Task: estimate the DFT-r2SCAN result for rhombohedral PtAu11Zn4 (R3m, no. 160) (remark: doubtful).
Answer: average DOS within approximately ±0.4 eV of the Fermi level 0.332 states/eV per atom

Q: What does r2SCAN+D3(BJ) give for tetragonal Nb5Ru (P4/mmm, no. 123)?
A: The average DOS within approximately ±0.2 eV of the Fermi level is 0.713 states/eV per atom.

Task: estimate the DFT (LDA) result for monoclinic Cd5S2SeTe2(010) (Cm, no. 8) (t_film = 4.3 Å).
Answer: ionization energy 5.9 eV

Task: estimate the DFT-HSE06 result for a neutral vacant Sn site in hexagonal Zr5AlSn3 (P6_3/mcm, no. 193) (36-atom supercell).
Answer: average DOS within approximately ±0.4 eV of the Fermi level 0.579 states/eV per atom

Q: What does DFT-PBEsol give for HfSn2S2Te3Se (P1) (remark: doubtful: it includes the strain energy of another functional's geometry)?
A: The ΔHf is -0.5 eV/atom.

Q: What does DFT-HSE06 give for Mn substituting for Pt in PtNiCu2Al6 (Cm) (1 in 4)?
A: The energy of substitution is 4.2 eV.

Q: What does DFT-r2SCAN give for a neutral H interstitial in tetragonal W2MnB2 (P4/mbm, no. 127) (30-atom supercell) (remark: not the ground state)?
A: The average DOS within approximately ±0.4 eV of the Fermi level is 0.339 states/eV per atom, the spin polarization near the Fermi level is -9.77 %, the total spin moment ms of the cell is 14.59 μ_B and the highest spin moment of any atom is 2.498 μ_B.

Q: What does PET-OMAD-S (machine-learned potential) give for monoclinic ZrRu17 (C2/m, no. 12) (dopants close together)?
A: The binding energy Eb of the defect pair (negative for attraction) is 0.174 eV.

Q: What does N12 give for a two-dimensional crystal of ordered GaTe0.5S0.5?
A: The ionization energy is 5.3 eV.

Q: What does MVS give for a neutral vacant Rh site in cubic TaRhNi4 (F-43m, no. 216) (24-atom supercell)?
A: The average DOS within approximately ±0.4 eV of the Fermi level is 1.080 states/eV per atom.

Q: What does DFT-HSE06 give for a substitutional Si impurity at the P site (next to 1 P) in orthorhombic Ba5P4 (Cmce, no. 64) (site fraction 1/16) (remark: doubtful)?
A: The theoretical largest energy gap near the Fermi level is 0.706 eV.

Q: What does OFR2 give for a substitutional Sr impurity at the Ba site in cubic Ba2OsInO6 (Fm-3m, no. 225) (site fraction 1/8) (remark: not the ground state)?
A: The total spin moment ms of the cell is 12 μ_B and the highest spin moment of any atom is 1.952 μ_B.

Task: estimate the DFT-r2SCAN result for the (11-20) surface of Zr2Pd3NiAl2 (P3m1) (10.5 Å film).
Answer: surface energy 1.9 J m⁻²

Q: What does r2SCAN+SOC give for the (11-20) surface of ScSb (P63/mmc) (10.2 Å film) (remark: doubtful: it includes the strain energy of another functional's geometry)?
A: The surface energy is 1.1 J m⁻².

Q: What does DFT-r2SCAN give for a substitutional Al impurity at the Si site in tetragonal Ni6SiS2 (I4mm, no. 107) (site fraction 1/4)?
A: The energy of substitution is -0.2 eV.

Task: estimate the DFT-PBEsol result for Ba3CaNi (R-3m).
Answer: lattice constant a 8.553 angstrom and c 10.45 angstrom

Task: estimate the DFT-HSE06 result for a substitutional Ge impurity at the Bi site in tetragonal MgAgBi (P4/nmm, no. 129) (site fraction 1/8) (remark: doubtful: it includes the strain energy of another functional's geometry).
Answer: energy of substitution 0.4 eV

Q: What does DFT-HSE06 give for trigonal CoAs2O6(11-20) (P-31m, no. 162) (t_film = 7.2 Å) (remark: not the ground state)?
A: The net spin moment is 0.3 μ_B/atom.

Task: estimate the DFT (LDA) result for Ta substituting for V in MoVSe2Te2 (P-6m2) (1 in 4).
Answer: average DOS within approximately ±0.4 eV of the Fermi level 0.526 states/eV per atom, spin polarization near the Fermi level -14.98 %, total spin moment ms of the cell 3.059 μ_B and highest spin moment of any atom 1.038 μ_B

Task: estimate the DFT-HSE06 result for the (100) surface of PdNiP (P4/nmm) (10.7 Å film).
Answer: theoretical electronic band gap 0.0 eV

Task: estimate the DFT-HSE06 result for monoclinic Pb2CdSnTe4 (P2/m, no. 10).
Answer: theoretical E_gap (HOMO-LUMO) 0.000 eV

Task: estimate the DFT-HSE06 result for tetragonal NbCu2Zn3(110) (P4/mmm, no. 123) (t_film = 8.0 Å).
Answer: average DOS within approximately ±0.2 eV of the Fermi level 0.360 states/eV per atom

Q: What does HISS give for tetragonal YPd2Zn4(100) (P4_2/mnm, no. 136) (t_film = 7.3 Å)?
A: The theoretical electronic band gap is 0.0 eV.

Task: estimate the SOGGA result for Ca3Al2Ge4 (C2/m) (remark: doubtful: it includes the strain energy of another functional's geometry).
Answer: ΔHf -0.5 eV/atom